| crystal | symmetry | system | theory | remark | result | expt. |
|---|---|---|---|---|---|---|
| Be12Ti | I4/mmm | Hf substituting for Ti, 1 in 4 | SCAN | doubtful: it includes the strain energy of another functional's geometry | energy of substitution -0.04 eV | - |
| CaGa2Al | Pnma | (001) surface, 11.2 Å film | GGA-PBEsol | - | work function 3.81 eV | - |
| Co2AlGe | Fm-3m, cubic | Ga on the Al site (Ga_{Al}), 1 in every 8 substituted | r²SCAN | - | energy of substitution 0.84 eV | - |
| RbNaSe(100) surface | P4/nmm, tetragonal | 9.6 Å thick layer | PBEsol+D3(BJ) | - | conduction band minimum below the vacuum level 1.91 eV | - |
| La3FeC3(001) surface | Cmcm, orthorhombic | 5.4 Å thick layer | HSE | doubtful: it includes the strain energy of another functional's geometry | E_surf 0.86 J/m^2 | - |
| gamma-TeO2 | P212121, orthorhombic | - | r2SCAN+D4 | - | formation energy per atom -1.11 eV atom⁻¹ | TeO2 (P41212): formation enthalpy = -322.6 kJ/mol (298 K) |
| Ba2Rh | P-3m1, trigonal | neutral interstitial H atom (H_{i}), 27-atom cell, Ba-rich growth conditions | r²SCAN | - | E_form -0.89 eV | - |
| LaPd6Si4 | P-6m2 | - | HSE | - | density of states within about 0.4 eV of the Fermi energy 0.358 states/eV per atom | - |
| PdNiCu4 | - | (110) slab, thickness: approx. 9 Å | HSE | - | density of states within about 0.2 eV of the Fermi energy 0.307 states/eV per atom | - |
| Ca2Pd4Ge3Si | C222, orthorhombic | La on the Ca site (La_{Ca}), 1 in every 6 substituted | r²SCAN | - | density of states within about 0.4 eV of the Fermi energy 0.432 states/eV per atom | - |
| Sr4RhPt | C2/c, monoclinic | - | GGA-PBEsol | - | calculated Eg 0.00 eV | - |
| Nb8Pb | I4/mmm | - | HSE | - | formation energy per atom 0.02 eV atom⁻¹ | - |
| V5MoRu2C2N2 | C2, monoclinic | - | GGA-PBEsol | - | atomic volume 10.7 Å3/atom | - |
| TiW2Mn | F-43m | (110) surface, 8.6 Å film | BLYP | - | net magnetic moment μ 0.22 Bohr magnetons per atom | - |
| MgYPd5P2 | P4/mmm | - | LDA | - | calculated Eg 0.00 eV | - |
| CaLaN4 | C2, monoclinic | neutral La vacancy (V_{La}), 24 atoms/cell | GGA-PBEsol | - | density of states within about 0.4 eV of the Fermi energy 0.442 states/eV per atom | - |